DFT results

C2H3BF4LiN (P21/c, monoclinic) | r²SCAN+rVV10 | m*_DOS,h 18 mₑ | effective valence band density of states (300 K) 1.9e+21 per cm³ | E(VB) − E(VB−1) 0.00 eV
In2Pt9Ti (P4/mmm, tetragonal) | DFT (r2SCAN) | reflectance at 450 nm 62 % | reflectance at 550 nm 67 % | reflectance at 633 nm 63 % | reflectance at 650 nm 63 %
OsAgF6 (R-3, rhombohedral) | DFT (r2SCAN) | me* in the ab plane 17 mₑ | electron mass parallel to the c-axis 30 mₑ
Y2IrPd3Ge4 (P-4m2) | DFT (r2SCAN) | density of states at the Fermi energy 0.49 per eV per atom
Cu2NiMg4 (R-3m, rhombohedral) | DFT (r2SCAN) | mean Mg Bader volume 6.9 Å³ | mean Ni Bader volume 23.7 Å³ | mean Cu Bader volume 32.4 Å³
WTl3Br2Cl6 (P-1, triclinic) | r²SCAN+U+rVV10 | conduction-band density-of-states effective mass 0.94 mₑ | effective density of states in the conduction band at 300 K 2.3e+19 per cm³ | CB1–CB2 separation within the CBM spin channel 0.08 eV | separation between Ec↑ and Ec↓ 0.71 eV | hole eff. mass 0.94 mₑ | m*_DOS,h 1.0 mₑ
Tl2In3Br5 (C2/m) | r²SCAN+rVV10 shifted to the HSE06 gap | refractive index in the long-wavelength limit 2.36 | optical dielectric constant 5.58 | refractive index at 589 nm 2.68 | long-wavelength birefringence 0.004 | birefringence (λ = 589 nm) 0.011 | direct-transition absorption onset at α = 1 × 10⁴ cm⁻¹ 1.97 eV
BaRb4Ge3O9 (C2, monoclinic) | DFT (r2SCAN) | cell volume per atom 18.4 Å³ per atom